When monoclinic In$_{3}$GaN$_{2}$As$_{2}$ [Cm] is calculated with PET-OMAD-S+D3(BJ) (machine-learned potential), the minimum optical phonon frequency ω$_{min}$ at the Γ point (imaginary modes negative) is 47.26 cm^-1.

When the neutral hafnium vacancy (VHf) in trigonal HfPtGe [P31m] (supercell size: 27 atoms) is calculated with HSE06 hybrid DFT, the density of electronic states g(E) within roughly 0.4 eV on either side of the Fermi level is 0.289 states/eV per atom.

We ran r2SCAN meta-GGA on a substitutional hafnium impurity at the zirconium site (HfZr) (15-fold site) in orthorhombic Zr$_{3}$IrN [Cmcm] (1 of 18 replaced) and found that its energy of substitution is -0.06 eV.

When Fe substituting for Cu in CuAl2O4 [Fd-3m] (1 in 4) is calculated with GGA-PBEsol, the largest single-site spin moment (m$_{max}$) is 3.713 μB.

We ran r2SCAN+SOC on trigonal TiV$_{3}$C$_{2}$Ge$_{2}$ [P3m1] and found that its density of electronic states g(E) within roughly 0.4 eV on either side of the Fermi level is 0.570 states/eV per atom.

We ran HSE12s on monoclinic Mn$_{2}$Fe$_{4}$PdNi$_{5}$ [P2/m] and found that its density of electronic states g(E) within roughly 0.4 eV on either side of the Fermi level is 0.264 states/eV per atom, its spin polarization near E$_{F}$ is -34.19 % and its largest single-site spin moment (m$_{max}$) is 4.015 μB.

When a substitutional molybdenum impurity at the platinum site (MoPt) in Cu3Au-type PtCu$_{3}$ (1 of 8 replaced) is calculated with HSE06 hybrid DFT, the density of electronic states g(E) within roughly 0.4 eV on either side of the Fermi level is 0.335 states/eV per atom.

When YSb7 [Cm] (middle pair) is calculated with r2SCAN meta-GGA, the minimum Y–Y separation is 4.524 Å.

We ran HISS on a (100)-oriented monoclinic AuCu$_{2}$In$_{4}$ surface [C2/m] (3.6 Å slab) (remark: doubtful) and found that its vacuum work function is 3.97 eV.

We ran HSE06 hybrid DFT on a (001)-oriented triclinic Mg$_{2}$CuAs$_{2}$O$_{8}$ surface [P$\bar{1}$] (18.6 Å slab) and found that its theoretical band-gap energy is 4.07 eV.

We ran HSE06 hybrid DFT on orthorhombic CsVSe$_{3}$ [C222$_{1}$] (remark: doubtful: it includes the strain energy of another functional's geometry) and found that its formation enthalpy is -0.94 eV atom⁻¹.

We ran PET-OMat-S (machine-learned potential) on monoclinic MnPd$_{10}$ [C2/m] and found that its volume per atom is 15.2 A^3/atom.